Simulation summary

Compound  Case  Method  Remark  Result
amorphous-phase HfO2, θ(F) = 6.7 nm⁻²  etch step *HfF4 + HCl(g) → *HfF4-Cl + H (on 1 O) (HCl splitting its H-Cl bond), initial first coordination shell of one Hf: O at 1.96, 2.03, 2.03 Å and F at 2.16, 2.18, 2.25, 2.43 Å, in-plane cell area 1.19 nm²  r2SCAN+rVV10  one patch of a glass that a learned potential made; one site of one small amorphous model; other bonds change too; the product isn't quite the equation's; the surface is metastable, as it has a lower form  reaction ZPE change, ΔZPE_rxn (product minus separated reactants) 0.17 eV
NH2/NH-terminated β-Si3N4(0001) (6.0 and 6.0 nm⁻², respectively)  etch step (*N)2SiF2 + F2(g) → (*N)SiF3 + *NF (F2 breaking the Si-N back bond; once the site has reacted with 1 HF; the site also has a dative bond to *NH2), periodic surface cell, 1.50 nm² in area  r2SCAN+rVV10  -  reaction ZPE change, ΔZPE_rxn (product minus separated reactants) 0.06 eV
a-InGaZnO4 at a surface coverage of 6.9 OH/nm²  reaction O-H* + BCl3 → O-BCl2* + HCl (first ligand exchange), simulation box cross-sectional area: 1.16 nm2  r2SCAN+rVV10  one patch of a glass that a learned potential made; other bonds change too  zero-point energy correction to the reaction energy (separated reactants to separated products) -0.09 eV
(001)-oriented silicon with an otherwise bare 2×1 surface and rebonded SB step edges  reaction CH3* + H* → CH4(g) (recombinative desorption) at the two atoms of the upper terrace's last dimer (Ge-CH3 and Ge-H), slab model with a 4.73 nm² lateral cell  r2SCAN+rVV10  a structure isn't fully relaxed; other bonds change too; the steps were kept buckled, though a level form with spins is lower in some methods; the surface rearranged as it relaxed  ZPE(separated products) − ZPE(initial state) 0.01 eV
OH-terminated amorphous SiO2 (4.1 OH/nm²)  reaction O-H* + O-Mo(NtBu)2(NMe2)* → (O)2Mo(NtBu)2* + HNMe2 (later ligand exchange; following O-H* + Mo(NtBu)2(NMe2)2 → O-Mo(NtBu)2(NMe2)* + HNMe2; the grafted Mo is bonded to one O of the surface), slab model with a 1.45 nm² lateral cell  r2SCAN+rVV10  may be largely strain; one patch of a glass that a learned potential made  ZPE(separated products) − ZPE(initial state) -0.03 eV
non-crystalline HfSiO4  reaction Hf-O + HCl → Hf-Cl + H-O of one molecule with one Hf-O bond, one 2 Å bond chosen for a low-energy saddle point, first coordination shell 6 O around the attacked Hf and 1 Si + 1 Hf around the leaving O, whose bond angle is 164°  r2SCAN+rVV10  a learned potential made the glass; other bonds change too; the molecule falls apart with no barrier; the attacked bond doesn't fully break  zero-point energy correction to the reaction energy (relative to the free gas and the empty glass) 0.15 eV
Si(100)-(2×1) passivated with one H per dimer atom (two per dimer)  etch step (*Si)2(*SiH)GeH + F2(g) → (*Si)(*SiH)GeHF + *SiF (F2 breaking the Ge-Si back bond; Ge in place of the reacting Si atom), periodic surface cell, 1.18 nm² in area  r2SCAN+rVV10  -  reaction ZPE change, ΔZPE_rxn (product minus separated reactants) 0.06 eV
bare TiC(100)  etch step HBr(g) → Br (on 1 Ti) + H (on 1 C) (HBr breaking its H-Br bond), 1.21 nm² cell  r2SCAN+rVV10  -  reaction ZPE change, ΔZPE_rxn (product minus separated reactants) 0.06 eV
non-crystalline Hf2Si2O5N2  reaction Hf-N + HF → Hf-F + H-N of one molecule with one Hf-N bond, at one 2.12 Å bond picked for a low product, with the attacked Hf bonded to 3 N and 3 O, and the leaving N to 2 Si and 1 Hf at angles of 121° and 123° to the bond  r2SCAN+rVV10  a learned potential made the glass; other bonds change too; the molecule splits at another bond first; the attacked bond doesn't fully break  zero-point energy correction to the reaction energy (relative to the free gas and the empty glass) 0.11 eV
non-crystalline ZrO2  reaction Zr-O + NH3 → Zr-NH2 + H-O of one molecule with one Zr-O bond, attack on Zr bonded to 7 O, cleaving one typical 2.02 Å bond to O that links 3 Zr, at 107° and 145° to that bond  r2SCAN+rVV10  a learned potential made the glass; other bonds change too; the attacked bond doesn't fully break  zero-point energy correction to the reaction energy (relative to the free gas and the empty glass) 0.16 eV
clean Si(001)-(2×1) capped with a single atomic layer of P  reaction 2 P (top layer) → P2(g) + a dimer vacancy (desorption of a group V dimer) at the two atoms of one dimer (bare P and bare P), slab model with a 2.36 nm² lateral cell  r2SCAN+rVV10  for the first to leave a perfect terrace  ZPE(separated products) − ZPE(initial state) -0.08 eV
hydroxylated α-Al2O3(0001), with 15.3 bridging OH per nm²  reaction O-H* + O-Zr(C5H5)(NMe2)2* → (O)2Zr(C5H5)(NMe2)* + HNMe2 (later ligand exchange; following O-H* + ZrCp(NMe2)3 → O-Zr(C5H5)(NMe2)2* + HNMe2; the grafted Zr is bonded to one O and two OH of the surface), 1.37 nm² cell  r2SCAN+rVV10  -  ZPE(separated products) − ZPE(initial state) -0.02 eV
Re(0001) with its terrace covered by 1.0 Cl per nm²  etch step *ReCl2 + *Cl → ReCl3(g) (the Re is an adatom, and takes Cl from the terrace), periodic surface cell, 1.05 nm² in area  r2SCAN+rVV10  the open-shell product is less sure  zero-point contribution to ΔE_rxn to the separated products -0.04 eV
otherwise hydrogen-covered Si0.75Ge0.25(001)-(2×1) surface, epitaxially strained to the Si lattice parameter (−1.0%)  reaction Cl* + H* → HCl(g) (recombinative desorption) at the two atoms of one dimer (Si-Cl and Si-H), slab model with a 2.36 nm² lateral cell  r2SCAN+rVV10  one random arrangement of the alloy  ZPE(separated products) − ZPE(initial state) -0.08 eV
Ge(111) with one Cl bonded to every outermost Ge atom  etch step (*Ge)2GeCl2 + HCl(g) → (*Ge)GeCl3 + *GeH (HCl breaking the Ge-Ge back bond; once the site has reacted with 1 HCl), periodic surface cell, 1.25 nm² in area  r2SCAN+rVV10  includes the strain of a crowded layer; other bonds change too; the product isn't quite the equation's  reaction ZPE change, ΔZPE_rxn (product minus separated reactants) 0.01 eV
bare Ge(001)-2×1 surface  reaction Sn (second layer) + Ge (top layer) → Sn (top layer) + Ge (second layer) (direct exchange between the top two layers; the two bonded atoms swap places directly, with no adatom or vacancy to help), slab model with a 2.56 nm² lateral cell  r2SCAN+rVV10  a bare dimer is flat rather than buckled in some state  ZPE correction to the reaction energy 0.00 eV
bare CoO(100) surface  ligand transfer O* + Hhfac → O-H* + hfac*, which hands hfac to a top Co atom (originally bonded to 5 O), periodic surface cell, 1.42 nm² in area  r2SCAN+rVV10  a structure isn't fully relaxed  reaction ZPE change, ΔZPE_rxn (product minus separated reactants) -0.02 eV
clean strained Si(001)-(2×1), ε∥ = −3.0%  reaction Pb (adatom) + Si (top layer) → Pb (top layer) + Si (adatom) (an adatom's exchange into the top layer), slab model with a 2.22 nm² lateral cell  r2SCAN+rVV10  -  ZPE correction to the reaction energy -0.01 eV
bare anatase TiO2(101)  ligand transfer O* + SF4 → O-SF3* + F*, which hands F to a top Ti atom (originally bonded to 5 O), 1.55 nm² cell  r2SCAN+rVV10  -  reaction ZPE change, ΔZPE_rxn (product minus separated reactants) 0.01 eV
amorphous Ta2O5  reaction Ta-O + H2O → Ta-OH + H-O of one molecule with one Ta-O bond, at one 1.85 Å bond picked for a low transition state, with the attacked Ta bonded to 5 O, and the leaving O to 2 Ta at an angle of 134° to the bond  r2SCAN+rVV10  a learned potential made the glass; other bonds change too; the attacked bond doesn't fully break  zero-point energy correction to the reaction energy (relative to the free gas and the empty glass) 0.11 eV
Ru(0001) with its terrace covered by 4.0 F per nm²  etch step *RuO + *F → RuOF(g) (the Ru is an adatom, and takes F from the terrace), periodic surface cell, 1.01 nm² in area  r2SCAN+rVV10  the open-shell product is less sure  zero-point contribution to ΔE_rxn to the separated products -0.05 eV